Simulation summary

According to r²SCAN, the point defect V_Sc[0] in monoclinic YSc2Hf3N6 (#12) (36-atom cell) has a mean outward shift of the defect site's first shell of neighbours of 0.126 Å and a largest shift of a host atom of 0.138 Å.